rhombohedral InGaZnO$_{4}$ (R3m) with Sb substituting for 25% of the In (3.1×10²¹ dopants per cm³), crystal with Ga and Zn in separate layers, periodic array of neutral dopants, at the undoped r2SCAN lattice, no spin-orbit coupling
functional: LAK on r²SCAN geometries
remark: not checked against measurements
CB group velocity divided by that of the pristine host, corrected for supercell folding and taken at the level one electron per impurity atom would reach: 0.92
unfolded conduction band (CB) weight at the Fermi level for an electron density equal to the dopant density: 72 %
projection of the conduction band onto Sb atoms at the Fermi energy for one electron per dopant atom: 7.8 %
host CB weight on the substitution site before doping (at E$_{F}$ for one electron per dopant): 5.9 %

2H-MoSe$_{2}$ (P63/mmc) substitutionally doped with phosphorus to 6.7×10²⁰ cm⁻³ (2.08% of the selenium sites), bulk layered crystal, periodic array of neutral dopants, at the undoped r2SCAN+rVV10 lattice, no spin-orbit coupling
functional: r²SCAN on r²SCAN+rVV10 geometries
remark: not checked against measurements
band velocity renormalization v/v$_{undoped}$ at the Fermi surface (corrected for Brillouin-zone folding): 0.96
Bloch character of the unfolded band at the Fermi energy: 71 %
P band character at E$_{F}$: 6.4 %
pre-doping band weight on the replaced atom at E$_{F}$: 0.5 %

B-doped InAs (F-43m, 6.25% of In sites substituted, 1.1×10²¹ cm⁻³), periodic array of neutral dopants, at the undoped r2SCAN+rVV10 lattice, no spin-orbit coupling
functional: HSE06 on r²SCAN geometries
remark: not checked against measurements
CB group velocity divided by that of the pristine host, corrected for supercell folding and taken at the level one electron per impurity atom would reach: 0.93
unfolded conduction band (CB) weight at the Fermi level for an electron density equal to the dopant density: 82 %
projection of the conduction band onto B atoms at the Fermi energy for one electron per dopant atom: 4.5 %
host CB weight on the substitution site before doping (at E$_{F}$ for one electron per dopant): 3.3 %

Si3Ge (P-4m2) with Al on 2.08% of the Si sites (7.5×10²⁰ cm⁻³), ordered alloy, periodic array of neutral dopants, site beside 2 Si and 2 Ge, at the undoped r2SCAN lattice, site symmetry mm2, no spin-orbit coupling
functional: DFT (r2SCAN)
remark: not checked against measurements; another form is close in energy, and other methods may prefer it
band velocity renormalization v/v$_{undoped}$ at the Fermi surface (corrected for Brillouin-zone folding): 0.98
Bloch character of the unfolded band at the Fermi energy: 91 %
Al band character at E$_{F}$: 3.0 %
pre-doping band weight on the replaced atom at E$_{F}$: 1.4 %

B-doped SiGe (F-43m, 6.25% of Si sites substituted, 1.5×10²¹ cm⁻³), ordered alloy, periodic array of neutral dopants, at the undoped r2SCAN lattice, no spin-orbit coupling
functional: TASK on r²SCAN geometries
remark: not checked against measurements
band velocity renormalization v/v$_{undoped}$ at the Fermi surface (corrected for Brillouin-zone folding): 1
Bloch character of the unfolded band at the Fermi energy: 99 %
B band character at E$_{F}$: 3.3 %
pre-doping band weight on the replaced atom at E$_{F}$: 2.5 %

hexagonal SiC (4H, P6₃mc) with 3.0×10²¹ B atoms/cm³ occupying 6.25% of the Si positions, periodic array of neutral dopants, site beside 4 C (hexagonal), at the undoped r2SCAN lattice, site symmetry 3m, no spin-orbit coupling
functional: TASK on r²SCAN geometries
remark: not checked against measurements; another form is close in energy, and other methods may prefer it
band velocity renormalization v/v$_{undoped}$ at the Fermi surface (corrected for Brillouin-zone folding): 0.98
Bloch character of the unfolded band at the Fermi energy: 82 %
B band character at E$_{F}$: 3.8 %
pre-doping band weight on the replaced atom at E$_{F}$: 1.7 %

2H-MoTe$_{2}$ (P63/mmc) substitutionally doped with niobium to 4.1×10²⁰ cm⁻³ (3.12% of the molybdenum sites), bulk layered crystal, periodic array of neutral dopants, at the undoped r2SCAN+rVV10 lattice, no spin-orbit coupling
functional: r²SCAN on r²SCAN+rVV10 geometries
remark: not checked against measurements
band velocity renormalization v/v$_{undoped}$ at the Fermi surface (corrected for Brillouin-zone folding): 0.98
Bloch character of the unfolded band at the Fermi energy: 77 %
Nb band character at E$_{F}$: 5.1 %
pre-doping band weight on the replaced atom at E$_{F}$: 2.4 %

2H-MoTe2 (P63/mmc) with P on 6.25% of the Te sites (1.6×10²¹ cm⁻³), bulk layered crystal, periodic array of neutral dopants, at the undoped r2SCAN+rVV10 lattice, no spin-orbit coupling
functional: LAK on r²SCAN+rVV10 geometries
remark: not checked against measurements; its carriers are neither clearly free nor bound
band velocity relative to the undoped band's (corrected for the array's band folding, valence band, at the level that one hole per dopant would reach): 1.04
spectral weight remaining in the unfolded VB where the Fermi level would lie for one hole per dopant: 78 %
share of the band on P (valence band, at the level that one hole per dopant would reach): 2.5 %
share of the band on the replaced atom before doping (valence band, at the level that one hole per dopant would reach): 1.1 %

2H-WS$_{2}$ (P63/mmc) substitutionally doped with nitrogen to 5.7×10²⁰ cm⁻³ (1.56% of the sulfur sites), bulk layered crystal, periodic array of neutral dopants, at the undoped r2SCAN+rVV10 lattice, no spin-orbit coupling
functional: TASK on r²SCAN+rVV10 geometries
remark: not checked against measurements; the mass is rough, as the band is strongly mixed
band velocity renormalization v/v$_{undoped}$ at the Fermi surface (corrected for Brillouin-zone folding): 0.86

ZnO:F (P6_3mc, N_F = 5.9×10²⁰ cm⁻³, substitutional on 1.39% of the O sublattice), periodic array of neutral dopants, at the undoped r2SCAN lattice, no spin-orbit coupling
functional: LAK on r²SCAN geometries
remark: not checked against measurements
band velocity renormalization v/v$_{undoped}$ at the Fermi surface (corrected for Brillouin-zone folding): 0.99
Bloch character of the unfolded band at the Fermi energy: 98 %
F band character at E$_{F}$: 0.5 %
pre-doping band weight on the replaced atom at E$_{F}$: 0.7 %

F-43m SiGe host with indium incorporated at 3.12% of the silicon lattice positions (7.3×10²⁰ cm⁻³), ordered alloy, periodic array of neutral dopants, at the undoped r2SCAN lattice, no spin-orbit coupling
functional: TASK on r²SCAN geometries
remark: not checked against measurements
band velocity renormalization v/v$_{undoped}$ at the Fermi surface (corrected for Brillouin-zone folding): 0.97
Bloch character of the unfolded band at the Fermi energy: 79 %
In band character at E$_{F}$: 6.8 %
pre-doping band weight on the replaced atom at E$_{F}$: 1.2 %

hexagonal SiC (4H, P6₃mc) with 1.3×10²¹ As atoms/cm³ occupying 2.78% of the C positions, periodic array of neutral dopants, site beside 4 Si (hexagonal), at the undoped r2SCAN lattice, site symmetry 3m, no spin-orbit coupling
functional: LAK on r²SCAN geometries
remark: not checked against measurements; another form is close in energy, and other methods may prefer it
band velocity renormalization v/v$_{undoped}$ at the Fermi surface (corrected for Brillouin-zone folding): 0.99
Bloch character of the unfolded band at the Fermi energy: 79 %
As band character at E$_{F}$: 2.9 %
pre-doping band weight on the replaced atom at E$_{F}$: 0.7 %

Si-doped InAs (F-43m, 6.25% of In sites substituted, 1.1×10²¹ cm⁻³), periodic array of neutral dopants, at the undoped r2SCAN+rVV10 lattice, no spin-orbit coupling
functional: HSE06 on r²SCAN geometries
remark: not checked against measurements
band velocity renormalization v/v$_{undoped}$ at the Fermi surface (corrected for Brillouin-zone folding): 0.97
Bloch character of the unfolded band at the Fermi energy: 85 %
Si band character at E$_{F}$: 6.3 %
pre-doping band weight on the replaced atom at E$_{F}$: 3.3 %

hexagonal SiC (4H, P6₃mc) with 1.0×10²¹ B atoms/cm³ occupying 2.08% of the Si positions, periodic array of neutral dopants, site beside 4 C (hexagonal), at the undoped r2SCAN lattice, site symmetry 3m, no spin-orbit coupling
functional: HSE06 on r²SCAN geometries
remark: not checked against measurements; another form is close in energy, and other methods may prefer it
band velocity renormalization v/v$_{undoped}$ at the Fermi surface (corrected for Brillouin-zone folding): 1.05
Bloch character of the unfolded band at the Fermi energy: 92 %
B band character at E$_{F}$: 1.5 %
pre-doping band weight on the replaced atom at E$_{F}$: 0.5 %

F-43m InP host with tellurium incorporated at 3.12% of the phosphorus lattice positions (6.1×10²⁰ cm⁻³), periodic array of neutral dopants, at the undoped r2SCAN+rVV10 lattice, no spin-orbit coupling
functional: DFT (r2SCAN)
remark: not checked against measurements
band velocity renormalization v/v$_{undoped}$ at the Fermi surface (corrected for Brillouin-zone folding): 1
Bloch character of the unfolded band at the Fermi energy: 99 %
Te band character at E$_{F}$: 1.5 %
pre-doping band weight on the replaced atom at E$_{F}$: 1.2 %

P42/mnm SnO$_{2}$ with [Cl_O] = 1.7×10²¹ cm⁻³ (3.12% of O sites), periodic array of neutral dopants, at the undoped r2SCAN lattice, site symmetry mm2, no spin-orbit coupling
functional: HSE06 on r²SCAN geometries
remark: not checked against measurements; another form is close in energy, and other methods may prefer it
band velocity renormalization v/v$_{undoped}$ at the Fermi surface (corrected for Brillouin-zone folding): 1
Bloch character of the unfolded band at the Fermi energy: 96 %
Cl band character at E$_{F}$: 1.9 %
pre-doping band weight on the replaced atom at E$_{F}$: 1.5 %

Si3Ge (P-4m2) with C on 2.08% of the Si sites (7.5×10²⁰ cm⁻³), ordered alloy, periodic array of neutral dopants, site beside 4 Si, at the undoped r2SCAN lattice, site symmetry -42m, no spin-orbit coupling
functional: HSE06 on r²SCAN geometries
remark: not checked against measurements; another form is close in energy, and other methods may prefer it
CB group velocity divided by that of the pristine host, corrected for supercell folding and taken at the level one electron per impurity atom would reach: 0.96
unfolded conduction band (CB) weight at the Fermi level for an electron density equal to the dopant density: 94 %
projection of the conduction band onto C atoms at the Fermi energy for one electron per dopant atom: 1.5 %
host CB weight on the substitution site before doping (at E$_{F}$ for one electron per dopant): 1.5 %

P42/mnm SnO$_{2}$ with [F_O] = 1.7×10²¹ cm⁻³ (3.12% of O sites), periodic array of neutral dopants, at the undoped r2SCAN lattice, no spin-orbit coupling
functional: HSE06 on r²SCAN geometries
remark: not checked against measurements
band velocity renormalization v/v$_{undoped}$ at the Fermi surface (corrected for Brillouin-zone folding): 1.02
Bloch character of the unfolded band at the Fermi energy: 98 %
F band character at E$_{F}$: 1.0 %
pre-doping band weight on the replaced atom at E$_{F}$: 1.5 %

heavily antimony-doped germanium (Fd-3m, 3.12% of sites substituted, 1.4×10²¹ cm⁻³), periodic array of neutral dopants, at the undoped r2SCAN lattice, no spin-orbit coupling, conduction band edge taken at L
functional: DFT (r2SCAN)
remark: not checked against measurements
band velocity renormalization v/v$_{undoped}$ at the Fermi surface (corrected for Brillouin-zone folding): 1
Bloch character of the unfolded band at the Fermi energy: 98 %
Sb band character at E$_{F}$: 7.0 %
pre-doping band weight on the replaced atom at E$_{F}$: 3.1 %

hexagonal ZnO (P63mc) with Ge substituting for 2.78% of the Zn atoms (1.2×10²¹ cm⁻³), periodic array of neutral dopants, at the undoped r2SCAN lattice, no spin-orbit coupling
functional: TASK on r²SCAN geometries
remark: not checked against measurements
band velocity renormalization v/v$_{undoped}$ at the Fermi surface (corrected for Brillouin-zone folding): 0.99
Bloch character of the unfolded band at the Fermi energy: 89 %
Ge band character at E$_{F}$: 4.9 %
pre-doping band weight on the replaced atom at E$_{F}$: 1.2 %

Si3Ge (P-4m2) with As on 6.25% of the Ge sites (7.5×10²⁰ cm⁻³), ordered alloy, periodic array of neutral dopants, at the undoped r2SCAN lattice, no spin-orbit coupling
functional: TASK on r²SCAN geometries
remark: not checked against measurements
band velocity renormalization v/v$_{undoped}$ at the Fermi surface (corrected for Brillouin-zone folding): 0.99
Bloch character of the unfolded band at the Fermi energy: 93 %
As band character at E$_{F}$: 4.5 %
pre-doping band weight on the replaced atom at E$_{F}$: 1.6 %

β-Ga2O3 (C2/m) with Ta on 4.17% of the Ga sites (1.6×10²¹ cm⁻³), periodic array of neutral dopants, site beside 6 O, at the undoped r2SCAN lattice, no spin-orbit coupling
functional: HSE06 on r²SCAN geometries
remark: not checked against measurements
band velocity renormalization v/v$_{undoped}$ at the Fermi surface (corrected for Brillouin-zone folding): 1
Bloch character of the unfolded band at the Fermi energy: 96 %
Ta band character at E$_{F}$: 1.5 %
pre-doping band weight on the replaced atom at E$_{F}$: 2.1 %

rhombohedral InGaZnO$_{4}$ (R3m) with W substituting for 25% of the Zn (3.1×10²¹ dopants per cm³), crystal with Ga and Zn in separate layers, periodic array of neutral dopants, at the undoped r2SCAN lattice, site symmetry m, no spin-orbit coupling
functional: HSE06 on r²SCAN geometries
remark: not checked against measurements; another form is close in energy, and other methods may prefer it
band velocity renormalization v/v$_{undoped}$ at the Fermi surface (corrected for Brillouin-zone folding): 0.92
Bloch character of the unfolded band at the Fermi energy: 84 %
W band character at E$_{F}$: 8.7 %
pre-doping band weight on the replaced atom at E$_{F}$: 2.0 %

β-Ga$_{2}$O$_{3}$:H (C2/m, [H] = 6.3×10²⁰ cm⁻³, on 1.11% of O sites), periodic array of neutral dopants, site beside 3 Ga (1 of them tetrahedral), at the undoped r2SCAN lattice, site symmetry m, no spin-orbit coupling
functional: DFT (r2SCAN)
remark: not checked against measurements; another form is close in energy, and other methods may prefer it
band velocity renormalization v/v$_{undoped}$ at the Fermi surface (corrected for Brillouin-zone folding): 0.96
Bloch character of the unfolded band at the Fermi energy: 94 %
H band character at E$_{F}$: 0.4 %
pre-doping band weight on the replaced atom at E$_{F}$: 0.6 %